First-principles data

Task: estimate the r2SCAN ΔSCF on r2SCAN+rVV10 geometries result for an N atom (bonded to 2 C and Si, and to Hf of the surface) of intact adsorbed SiH(NMe2)3 on hydroxylated monoclinic HfO2(-111), with 2.3 terminal OH and 2.3 bridging OH per nm² (coverage 0.76 per nm²) (remark: not checked against measurements).
Answer: N 1s core-electron binding energy shift (ΔCEBE) from N attached to 2 C and one Si in gaseous (Me2N)3SiH 0.32 eV, initial-state term of the nitrogen 1s core-level shift (CLS), taking nitrogen bonded to 2 C and Si in an isolated SiH[N(CH₃)₂]₃ molecule as zero 1.71 eV and final-state (screening) part of the N 1s shift (relative to N bonded to 2 C and Si in gaseous SiH(NMe2)3) -1.39 eV

Q: What does r2SCAN ΔSCF on HSE06 geometries give for an N atom (bonded to 2 Si at 1.73 Å and 1 Ga at 1.91 Å; 3.7 Å from the defect's centre; 1.2 Å into the amorphous Si3N4 from the interface at the metal face (0001) of Al0.25Ga0.75N) at interstitial H (charge -1; 0.9 Å into the amorphous Si3N4 from the interface at the metal face (0001) of Al0.25Ga0.75N) in a stack of Si3N4 on polar-face Al0.25Ga0.75N (remark: atoms' shifts narrowly missed their lab check; one small model of the interface; a bond of the stack has broken)?
A: The N 1s chemical shift relative to the same atom in the absence of the defect is -0.18 eV.

Q: What does r2SCAN ΔSCF on r2SCAN+rVV10 geometries give for an N atom (bonded to 2 H and N, and to Ir of the surface) of intact adsorbed N2H4 on Ir(111)-(2×2)-O (θ = 1/4, fcc sites) (coverage 0.98 per nm²) (remark: not checked against measurements)?
A: The N 1s core-level shift (CLS) referenced to N with 2 H and one N as neighbors in the free N2H4 molecule, with the surface's pre-adsorption work function added is 0.33 eV, the ΔBE_initial(N 1s) vs N bonded to 2 H and N in gas-phase N2H4 (adsorbate-free surface WF added) is 3.84 eV and the ΔBE_final-state(N 1s) relative to N bonded to 2 H and N in N2H4(g) after adding Φ of the adsorbate-free surface is -3.51 eV.

Task: estimate the r2SCAN ΔSCF on r2SCAN+rVV10 geometries result for an N atom (in a molecule with no bond to the surface; bonded to 2 C and Si; accepting an H bond from O) of intact adsorbed SiH2(NEt2)2 on amorphous SiO2 with 4.1 OH groups/nm² (coverage 0.69 per nm²) (remark: not checked against measurements; one small patch, and a learned potential made the glass; the surface is metastable, as it has a lower form).
Answer: core-level N 1s binding-energy shift (relative to N bonded to 2 C and Si in gaseous SiH2(NEt2)2) 0.34 eV, initial-state part of the N 1s shift (relative to N bonded to 2 C and Si in gaseous SiH2(NEt2)2) 1.10 eV and final-state (screening) part of the N 1s shift (relative to N bonded to 2 C and Si in gaseous SiH2(NEt2)2) -0.76 eV

Q: What does r2SCAN ΔSCF on r2SCAN+rVV10 geometries give for an N atom (in C6H18HfN3; bonded to 2 C and Hf; one of 2 alike) of the adsorbed product of the step O-H* + Hf(NMe2)4 → O-Hf(NMe2)3* + HNMe2 on amorphous InGaZnO4 with 6.9 OH per nm² (coverage 0.86 per nm²) (remark: not checked against measurements; one small patch, and a learned potential made the glass; the surface is metastable, as it has a lower form; the product may have lower forms)?
A: The N 1s ΔBE (ref.: N bound to 2 C and 1 Hf in gaseous Hf[N(CH3)2]4) is -0.61 eV, the initial-state N 1s binding energy shift (vs. N bound to 2 C and Hf in gaseous TDMAH) is 0.13 eV and the part of the N 1s core-level shift arising from screening of the core hole, referenced to N bonded to 2 C and Hf in tetrakis(dimethylamino)hafnium vapor is -0.74 eV.

Task: estimate the RPBE ΔSCF on r2SCAN+rVV10 geometries result for an N atom (bonded to 3 Si, and to Mo of the surface) of intact adsorbed trisilylamine on clean (110) surface of molybdenum (coverage 0.89 per nm²) (remark: not checked against measurements; partly dissociated, with a bond stretched by over 18%; at best metastable, as a reacted form is lower).
Answer: work-function-corrected N 1s binding energy shift vs. N with 3 bonded Si neighbours in SiH3(NSi2H6) vapour (Φ of the adsorbate-free surface added) -1.95 eV

Task: estimate the HSE06 ΔSCF result for an N atom (bonded to 3 Si at 1.67 to 1.74 Å; 4.0 Å into the amorphous Si3N4 from the interface) in a stack of Si3N4 on (111)-oriented Si (remark: atoms' shifts narrowly missed their lab check; one small model of the interface).
Answer: nitrogen 1s binding energy minus its average over the interior of the amorphous Si3N4 layer -0.43 eV

Task: estimate the r2SCAN ΔSCF on HSE06 geometries result for an N atom (bonded to 4 Si at 1.78 to 1.89 Å; 1.9 Å from the defect's centre; 0.5 Å into the amorphous Si4O5N2 from the interface) at a Si dangling bond (backed by two N and one O) (charge +1; 1.4 Å into the amorphous Si4O5N2 from the interface) in a stack of Si4O5N2 on (001)-oriented Si (remark: atoms' shifts narrowly missed their lab check; one small model of the interface).
Answer: core-level shift (CLS) of N 1s from its mean binding energy inside the pristine (defect-free) amorphous Si4O5N2 1.07 eV

Q: What does r2SCAN ΔSCF on r2SCAN+rVV10 geometries give for an N atom (in H9NSi3; bonded to 3 Si, and to Mg of the surface) of reacted trisilylamine (rearranged) on clean MgO(100) (coverage 0.71 per nm²) (remark: not checked against measurements; other products may be lower)?
A: The N 1s CLS relative to N coordinated to 3 Si in an isolated SiH3(NSi2H6) molecule is -2.55 eV, the initial-state term of ΔE_B(N 1s) relative to N attached to 3 Si in SiH3(NSi2H6) gas is -1.41 eV and the core-hole screening part of the N 1s CLS relative to N coordinated to 3 Si in an isolated SiH3(NSi2H6) molecule is -1.14 eV.

Q: What does PBEsol ΔSCF on r2SCAN geometries give for the H_{i}–N_{O} pair in bixbyite In2O3 (charge 0, atom: N with 1 H at 1.03 Å, 4 In at 2.16 to 2.49 Å and 1 O at 2.79 Å, part of the defect) (remark: such values missed their lab check)?
A: The N 1s binding energy minus that of nitrogen substituting for oxygen in charge state -1 is 1.35 eV.

Q: What does HSE06 ΔSCF give for an N atom (bonded to 1 Al at 1.86 Å and 3 Ga at 1.96 to 1.99 Å; 2.4 Å from the defect's centre; 4.1 Å into the Al0.25Ga0.75N from the interface at the N face (000-1) of GaN) at interstitial H (charge -1; 5.4 Å into the Al0.25Ga0.75N from the interface at the N face (000-1) of GaN) in a stack of coherently strained Al0.25Ga0.75N on GaN(0001) (remark: atoms' shifts narrowly missed their lab check; one small model of the interface; the alloy is an ordered stand-in; includes this model's interface dipole)?
A: The N 1s binding energy minus its average over interior sites of the GaN without the defect is -0.70 eV.

Q: What does r2SCAN ΔSCF give for the H_{i}–Ge_{Ga} pair in GaN (charge 0, atom: N with 3 Ga at 1.98 Å and 1 Ge at 2.02 Å, 2.0 Å from the defect) (remark: such values missed their lab check)?
A: The N 1s XPS chemical shift relative to the defect-free host is 0.19 eV, the initial-state contribution to the N 1s core-level shift relative to the perfect crystal is 0.34 eV and the final-state term of the N 1s CLS (referenced to the defect-free bulk) is -0.15 eV.

Task: estimate the r2SCAN ΔSCF result for N on O's site next to a vacancy of O in Si2N2O [Cmc21] (charge +1, atom: N with 3 Si at 1.65 to 1.76 Å, 2.7 Å from the defect) (remark: such values missed their lab check).
Answer: N 1s XPS chemical shift relative to the defect-free host 1.42 eV, initial-state contribution to the N 1s core-level shift relative to the perfect crystal 1.56 eV and final-state term of the N 1s CLS (referenced to the defect-free bulk) -0.14 eV

Task: estimate the RPBE ΔSCF on r2SCAN+rVV10 geometries result for an N atom (bonded to H, C and N, and to Ti of the surface) of intact adsorbed benzotriazole on clean C54-TiSi2(001) slab (coverage 0.64 per nm²) (remark: not checked against measurements; the thin slab distorts; the surface is metastable, as it has a lower form).
Answer: core-level N 1s binding-energy shift (relative to N bonded to H, C and N in gaseous benzotriazole, after adding the adsorbate-free surface's work function) -2.48 eV

Task: estimate the r2SCAN ΔSCF result for the C_{Si}–C_{Si} pair in β-Si3N4 (charge -2, atom: N with 2 C at 1.45 Å and 1 Si at 1.79 Å, 1.5 Å from the defect) (remark: such values missed their lab check).
Answer: N 1s BE shift referenced to the same crystallographic site in the pristine host -0.12 eV, N 1s binding energy minus its site-averaged value in the defect-free lattice -0.02 eV, initial-state component of the nitrogen 1s XPS chemical shift, referenced to the same crystallographic site in the defect-free host 0.08 eV and core-hole screening component of the nitrogen 1s XPS chemical shift vs. the same crystallographic site in the defect-free crystal -0.20 eV

Task: estimate the r2SCAN ΔSCF on r2SCAN+rVV10 geometries result for an N atom (bonded to 2 C and Si) of intact adsorbed SiH3(NiPr2) on bare Cu(111) (coverage 1.14 per nm²) (remark: not checked against measurements; at best metastable, as a reacted form is lower).
Answer: shift in N 1s binding energy from that of N bonded to 2 C and Si in SiH3(NiPr2) vapor, after adding the surface's pre-adsorption work function -0.70 eV, initial-state part of the N 1s shift (relative to N bonded to 2 C and Si in gaseous SiH3(NiPr2), after adding the adsorbate-free surface's work function) 1.54 eV and final-state (screening) part of the N 1s shift (relative to N bonded to 2 C and Si in gaseous SiH3(NiPr2), after adding the adsorbate-free surface's work function) -2.24 eV